Calculated properties

At the SevenNet-l3i5 (machine-learned potential) level, Cs2KPdCl5F in Cm shows a K0 of 17 GPa.
At the PET-OMat-S (machine-learned potential) level, SnZrBa4O8 in Cmmm shows a mean κ_lat (T = 300 K) of 3.297 W m⁻¹ K⁻¹ and a directionally averaged lattice thermal conductivity at 300 K without isotope scattering of 3.307 W m⁻¹ K⁻¹.
According to r²SCAN, InAgGeO4 in I-4 (remark: doubtful) has a direction-averaged hole mass mh (harmonic mean) of 3.484 m_e.
According to PET-MAD-S 1.6 (machine-learned potential), ZnMg5S2Se2Te2 in P1 has a G_VRH of 18.93 GPa, a Young's modulus E in the Hill approximation of 50.18 GPa, a largest normal-mode wavenumber at the simulation cell's Brillouin-zone center of 337.3 cm⁻¹, a ΔE_mix vs. Cm Zn3SSeTe and Cm Mg3SSeTe of 14.46 meV atom⁻¹, a νH of 0.326 and a polycrystalline longitudinal sound velocity of 4.596 km s⁻¹.
According to GGA-PBEsol, GaCu2BTe4 in I-4 (uniaxial ε_[100] = +1%, ε⊥ = 0) (remark: without LO-TO splitting) has a highest Γ-point phonon frequency of 486 cm⁻¹.
According to HSE, PbHgAg2Te4 in I-42m has a calculated Eg of 0.00 eV.
According to GGA-PBEsol, BiInY6O2 in Fm-3m (uniaxial strain ε = +0.5% along [110]) has a volume of 21.3 Å³ per atom.
According to GGA-PBEsol, PdCr4 in Fmmm has a ΔHf of 0.14 eV atom⁻¹.
At the r²SCAN level, AgZn3InO5 in P1 shows a calculated lowest direct band-gap energy E_dir of 0.368 eV.
At the HSE level, Zn2Ti3Si in P4/mmm shows a calculated Eg of 0.00 eV.
According to GGA-PBEsol, ordered Mo0.5W0.5GeSi in C2/m has a polycrystalline longitudinal sound velocity of 6.779 km s⁻¹, a speed of sound (shear waves, polycrystal) of 4.263 km s⁻¹ and a Debye temperature derived from elastic moduli of 578.6 K.
At the r2SCAN+D3(BJ) level, YBr2Cl in P1 (remark: without LO-TO splitting) shows a highest Γ-point phonon frequency of 264 cm⁻¹.